Simulation summary

Within DFT (r2SCAN), TlAuPd₂ (P4₂/mmc) (at a pressure of 6 GPa) is found to have a density of states within about 0.4 eV of the Fermi energy of 0.336 states/eV per atom. PbCuF₆ (P3̄1c) was studied in TASK, where its density of states within about 0.4 eV of the Fermi energy equals 0.275 states/eV per atom, its spin polarization near the Fermi level equals -99.91 % and its largest on-site spin moment equals 0.834 μ_B. Fe₃Mn₁₃ (Amm2) (+2.4% biaxial strain in (100), no Poisson relaxation) was studied in DFT (r2SCAN), where its density of states within about 0.4 eV of the Fermi energy equals 0.738 states/eV per atom, its spin polarization near the Fermi level equals -50.16 %, its largest on-site spin moment equals 3.717 μ_B, its ΔE vs. the undeformed cell equals 21.35 meV atom⁻¹ and its average in-plane stress (tensile positive) equals -6.918 GPa. Within DFT (PBEsol), SrAuGa (Pnma) is found to have a density of states within about 0.4 eV of the Fermi energy of 0.533 states/eV per atom. HfRu₆Ge₄ (P6̄m2) was studied in DFT (PBEsol), where its density of states within about 0.4 eV of the Fermi energy equals 0.916 states/eV per atom, its Hill-averaged shear modulus GH equals 78.44 GPa, its VRH-averaged elastic modulus E equals 211.3 GPa, its elastic stiffness coefficient c11 equals 324.6 GPa, its elastic stiffness coefficient c12 equals 188.4 GPa and its elastic stiffness coefficient c13 equals 186.2 GPa. Ti₈SiC₃ (R3̄m) (+2.4% biaxial strain parallel to (101̄0)) was studied in OFR2, where its density of states within about 0.4 eV of the Fermi energy equals 0.730 states/eV per atom. Within r²SCAN+rVV10, Ge₈SiC₇ (P3m1) (at a pressure of 2 GPa) is found to have a density of states within about 0.4 eV of the Fermi energy of 0.226 states/eV per atom. Au₃CuNi₂Pt₆Ir₄ (P1) (at a pressure of 1.5 GPa) was studied in optB88-vdW, where its density of states within about 0.4 eV of the Fermi energy equals 1.168 states/eV per atom. W₃NbS₅Te₃ (P3m1) (+3% biaxial strain in (0001), no Poisson relaxation) was studied in r²SCAN+D3(BJ), where its density of states within about 0.4 eV of the Fermi energy equals 0.242 states/eV per atom, its ΔE vs. the undeformed cell equals 24.57 meV atom⁻¹ and its average in-plane stress (tensile positive) equals 6.193 GPa. Within DFT (r2SCAN), TaVS₄ (P2/c) (remark: doubtful: the cells may be in different spin or electronic states, so their differences needn't come from the stated change) is found to have a density of states within about 0.4 eV of the Fermi energy of 0.626 states/eV per atom. Within DFT (PBEsol), Nb₂ScLaSi₂ (Ima2) (using the LuScNb₂Si₂ cell parameters) is found to have a density of states within about 0.4 eV of the Fermi energy of 0.737 states/eV per atom. NiAu₆Nb (P4/mmm) was studied in DFT (r2SCAN) (remark: doubtful: two programs disagree under PBEsol), where its density of states within about 0.4 eV of the Fermi energy equals 1.156 states/eV per atom and its largest on-site spin moment equals 0.000 μ_B. Within DFT (PBEsol), PtCu₃RuTa (Cm) (Cm ordering, 42% unlike pairs) is found to have a density of states within about 0.4 eV of the Fermi energy of 0.709 states/eV per atom and an energy relative to the R3m ordering of 0.781 meV atom⁻¹. AlIn₂Se₄ (I4̄) was studied in DFT (PBEsol), where its density of states within about 0.4 eV of the Fermi energy equals 0.271 states/eV per atom and its energy relative to the I4̄2m ordering equals 14.88 meV atom⁻¹. Within DFT (r2SCAN), Hf₃WS₄Se₄ (Cm) (Cm ordering, 50% unlike pairs) (remark: doubtful: a label or description may not fit the structure that was computed) is found to have a density of states within about 0.4 eV of the Fermi energy of 0.379 states/eV per atom and an energy relative to the R3m ordering of 1.003 meV atom⁻¹. Within DFT (r2SCAN), Co₃Nb₂Ge (P6₃/mmc) is found to have a density of states within about 0.4 eV of the Fermi energy of 1.075 states/eV per atom. Within WC, Pd4NiAgSn2 (P4/nmm) is found to have a density of states within about 0.4 eV of the Fermi energy of 0.581 states/eV per atom. Cu₆Ta₇ (R3̄m) was studied in DFT (PBEsol), where its density of states within about 0.4 eV of the Fermi energy equals 0.771 states/eV per atom. SnSi9C2 (P3m1) was studied in DFT (r2SCAN), where its density of states within about 0.4 eV of the Fermi energy equals 0.122 states/eV per atom. Within hybrid DFT (HSE06), SnGa₂Mn₅ (I4̄m2) (remark: not the ground state) is found to have a density of states within about 0.4 eV of the Fermi energy of 0.408 states/eV per atom and a largest on-site spin moment of 4.467 μ_B. WHfSSe2Te (P3m1) was studied in r²SCAN+rVV10, where its density of states within about 0.4 eV of the Fermi energy equals 0.245 states/eV per atom. Within vdW-DF-cx, AlCu₂Pt₃ (Cmmm) is found to have a density of states within about 0.4 eV of the Fermi energy of 0.367 states/eV per atom. In2Se (Pnnm) was studied in revTPSS, where its density of states within about 0.4 eV of the Fermi energy equals 0.309 states/eV per atom. Within vdW-DF-C09, Sr4Au2O (P21/m) is found to have a density of states within about 0.4 eV of the Fermi energy of 0.443 states/eV per atom.